crystal  space group  system  method  remark  result
elemental silicon (Si)  -  substitutional S atom paired with a Ni interstitial defect, energetically preferred configuration in each charge state  HSE06  -  defect relaxation volume in charge state +1 at E_F = E_VBM 6.7 Å³; relaxation volume (charge state +1, electron reservoir at the CBM) 3.9 Å³; biaxial strain coefficient of the defect formation energy ((001) plane, tensile positive), lowest value over all orientations, charge state +1, Fermi energy at the valence-band edge -82 meV/%; biaxial strain coefficient of the defect formation energy ((001) plane, tensile positive), highest value over all orientations, charge state +1, Fermi energy at the valence-band edge -8 meV/%; lowest slope of formation energy vs. tensile strain among defect orientations, uniaxial stress along [110], charge +1, Fermi level at the valence band maximum -86 meV/%; formation energy change per unit tensile strain under [110] uniaxial stress, highest value over orientations, q = +1, E_F at the valence band maximum 13 meV/%
aluminium nitride (AlN)  -  Sc on the Al site paired with Si on the Al site, charge -1, atom: Si with 3 N at 1.78 to 1.83 Å, 1 Al at 2.56 Å and 1 Sc at 2.59 Å, part of the defect  HSE06 ΔSCF on r2SCAN geometries  such values missed their lab check; the frozen core may make Si's shifts 10 to 20% too large  Si 2p BE shift referenced to the silicon-on-aluminum defect with charge +1 -2.59 eV
uncovered (111) face of iridium  -  C atom (bonded to H and 2 C, and to Ir of the surface; C-C 1.48 to 1.51 Å, C-surface Ir 2.10 Å; one of 3 alike) of intact adsorbed RuCp2, 0.98 nm⁻² coverage  r2SCAN ΔSCF on r2SCAN+rVV10 geometries  not checked against measurements; partly dissociated, with a bond stretched by over 18%; at best metastable, as a reacted form is lower  C 1s core-level shift relative to C bonded to H, 2 C and Ru in gas-phase RuCp2 (adsorbate-free surface's work function added) -0.89 eV; initial-state part of the C 1s shift (relative to C bonded to H, 2 C and Ru in gaseous RuCp2, after adding the adsorbate-free surface's work function) 1.62 eV; final-state (screening) part of the C 1s shift (relative to C bonded to H, 2 C and Ru in gaseous RuCp2, after adding the adsorbate-free surface's work function) -2.51 eV
intermediate in aqueous HF cleavage of the Ti-N bond of Ti(OH)3-NH2, a cluster model of an oxidised Ti nitride surface  -  3 further explicit waters, etchant at 1 mol/L, a path on which the metal first binds the new group; at this point: with the bond whole and a new group other than water on the metal  B3LYP-D4/C-PCM  -  angle between the newly bound group and the leaving group at the reaction center 157 deg
interstitial H near the interface of pseudomorphic Si on Si0.75Ge0.25(001)  -  Δz = 6.8 Å into Si from interface 1, 2 Si bonded in the +1 state, 1 Si in the -1 state  HSE06  one site in one model; its depth differs with its charge; this method missed its lab check; includes rebonding  ΔQ (+1/-1) 6.1 amu^½ Å
excess fluorine atom in a-W4N  -  mean across supercells, quantum tunneling not included  r2SCAN + harmonic transition-state theory  not checked against measurements; a most stable site has a host atom moved to another place, and a lower one may have been missed; an unconverged hop may be higher; the glass itself settled at a site, which makes this unsure; a cell of the glass isn't fully settled; the settled glass's own saddles weren't calculated, which makes the barrier unsure; for H in metallic glasses such barriers are mostly above the measured ones; a learned potential made the glass; may be off by several orders of magnitude  log10 diffusivity (m²/s, 25 °C) -48.7; log10 diffusivity (m²/s, 100 °C) -40.3; log10 diffusivity (m²/s, 400 °C) -25.3
Ir in place of one Ti atom 1.0 Å below the Si-terminated C49-TiSi2(021) surface  -  axes a < c < b  RPBE on rescaled rev-vdW-DF2 geometries  the same calculation in rev-vdW-DF2 missed its lab check on pure metals; the real surface would probably be partly covered by its own adatoms  substitution energy E_sub (Ir on the Ti site, elemental solid reference states) 0.35 eV; energy of the impurity at this site relative to the same kind of site 4.5 Å deep (negative means more stable here) -1.69 eV
TS1 of aqueous Si-Si oxidation by H2O2 in the Si cluster model SiH(SiH3)2-SiH3  -  1 further explicit water, etchant at 1 mol/L, multistep oxidation; at this point: Si-O forms  B3LYP-D4/C-PCM  -  Si–Si distance to the leaving group 2.344 Å; absolute value of the imaginary frequency 51 cm-1
α-cristobalite SiO2(101) with 4.9 single silanols per nm²  -  band of the O-H stretch of OH bonded to Si (one mode per cell) at the reacting site before the step O-SiMe3* + InMe3 → O-InMe2* + SiMe4 (earlier: SiMe3(NMe2) binds at O-H and loses NMe2 as HNMe2), 1.6 nm² cell  PBEsol  such values missed their lab check in r2SCAN+rVV10  harm. freq. 3651 cm-1
In-Zn-O in the amorphous phase (In:Zn at. ratio 1:2)  -  O atom (bonded to 2 In and 2 Zn; 3.14 Å from the defect) at interstitial H (charge -1; as H on metal; nearest metals In at 1.9 Å, In at 2.0 Å, Zn at 2.8 Å, In at 2.9 Å and Zn at 3.1 Å)  r2SCAN  not checked against measurements; a learned potential made the glass; usually not the lowest form at this charge; without the cell's charged background, about 0.2 eV higher per unit of positive charge; with the core hole its sign may differ  initial-state contribution to the O 1s binding energy shift from the average over O atoms in the defect-free film -0.08 eV; initial-state chemical shift of the O 1s XPS binding energy from the same atom's defect-free value -0.13 eV
reaction SiH3CH3* → CH3* + SiH3* on Ni/Si-terminated NiSi(111) precovered with 1.9 (EtCp) per nm²  -  1.54 nm² of surface per periodic cell  RPBE//rev-vdW-DF2  not checked against measurements  reaction energy E_rxn, non-interacting separate adsorbates -1.31 eV
monoclinic ZrO2  P21/c  F on O's site next to N on O's site, charge +1, spin 1/2, on the O site with 3 Zr at a mean 2.09 Å and the O site with 3 Zr at a mean 2.09 Å, about C1 symmetry, nucleus: F with 3 Zr at 2.17 to 2.35 Å, part of the defect, 2.6 Å from the atom with the most spin  DD-PBE0 on HSE06 geometries  this charge is never the stable one  isotropic ¹⁹F hyperfine coupling constant -7.25 MHz; ¹⁹F dipolar hyperfine coupling T (A∥ = A_iso + 2T) -2.62 MHz; ∫(ρ↑ − ρ↓) dV over the atom's Voronoi cell 0.000 electrons